formula	space group	case	theory	work function [eV]
rhombohedral I2 La2 Te1	R-3m, #166	(0001) facet	r2SCAN+rVV10	3.80